Calculated properties

amorphous gallium zinc oxide with an atomic Ga:Zn ratio of 5:1, Ga atom (with a share of the trapped electrons; neighbours O at 1.89, 1.93 and 1.96 Å; H at 2.13 Å; nearest metal Ga at 2.51 Å; 1.59 Å from the defect) at an O vacancy holding one H (charge -1; as H on metal; the missing O was bonded to 3 Ga; nearest metals Ga at 1.6 Å, Ga at 2.1 Å, Ga at 2.2 Å, Zn at 3.2 Å and Ga at 3.6 Å) / HSE06 ΔSCF on r2SCAN geometries (remark: not checked against measurements; a learned potential made the glass; metals trap two of the electrons; without the cell's charged background, about 0.2 eV higher per unit of positive charge) / Ga 2p binding energy relative to the average for gallium in the defect-free film -0.26 eV